Within r2SCAN, tetragonal MgGa<sub>2</sub>GeN<sub>4</sub> (I-42m, tetragonal) (-0.5% uniaxial strain along [001]) is found to have a theoretical E<sub>g</sub> of 2.6 eV.

α-GeTe (R3m) (+1% uniaxial strain along [11-20]) was studied in SCAN, where its theoretical E<sub>g</sub> equals 0.5 eV. Experimentally, unstrained GeTe (R3m) has an optical gap of 0.5 eV.